Simulation summary

Compound; Symmetry; experiment; Functional; Remark; Result
rock-salt YbS; Fm3̄m, #225; zone-centre LO phonon = 272 cm⁻¹ (300 K); r2SCAN+D4; the same as without the splitting, since it is a metal in r²SCAN+D4; highest zone-centre mode frequency (LO/TO splitting included) 232 cm^-1
zincochromite (Cr₂ZnO₄); -; -; revPBE+D3; -; highest zone-centre mode frequency (LO/TO splitting included) 665 cm^-1
cubic SiP₂O₇; Pa3̄, #205; -; HSEsol; -; highest zone-centre mode frequency (LO/TO splitting included) 1392 cm^-1
spinel Ti₂LiO₄; -; -; LDA; the same as without the splitting, since it is a metal in LDA; highest zone-centre mode frequency (LO/TO splitting included) 640 cm^-1
zircon-type ScPO₄; -; -; PBE+D3; -; highest zone-centre mode frequency (LO/TO splitting included) 1168 cm^-1
tetragonal BiOI; P4/nmm; -; r2SCAN+rVV10, harmonic; -; highest zone-centre mode frequency (LO/TO splitting included) 497 cm^-1
Cs2AgBiBr6; Fm-3m; -; r2SCAN; -; highest zone-centre mode frequency (LO/TO splitting included) 174 cm^-1
K4Nb6O17; Pna21; -; PBEsol, harmonic, on the crystal relaxed again in that; -; highest zone-centre mode frequency (LO/TO splitting included) 922 cm^-1
NaCl; -; zone-centre LO phonon = 270 cm⁻¹; r2SCANh; -; "highest zone-centre mode frequency (LO/TO splitting included) 263 cm^-1; LO(Γ) frequency 263 cm^-1"
AlB2-type MgB2; P6/mmm; -; HSE06; the same as without the splitting, since it is a metal in HSE06; highest zone-centre mode frequency (LO/TO splitting included) 736 cm^-1
ferroelectric NaNO₂; -; -; r2SCAN+D3; -; highest zone-centre mode frequency (LO/TO splitting included) 1389 cm^-1
Rb2ZrF6; P-3m1; -; RPBE; -; highest zone-centre mode frequency (LO/TO splitting included) 536 cm^-1
chalcopyrite AgGaS2; I-42d; -; PBE; -; highest zone-centre mode frequency (LO/TO splitting included) 365 cm^-1
perovskite KMgF3; Pm-3m; -; PBEsol; -; highest zone-centre mode frequency (LO/TO splitting included) 552 cm^-1
rock-salt CrN; Fm-3m; -; HSE06+D3; -; "highest zone-centre mode frequency (LO/TO splitting included) 721 cm^-1; LO(Γ) frequency 721 cm^-1"
rock-salt SrS; Fm3̄m, #225; zone-centre LO phonon = 284 cm⁻¹ (NaCl type); BLYP; -; "highest zone-centre mode frequency (LO/TO splitting included) 270 cm^-1; LO(Γ) frequency 270 cm^-1"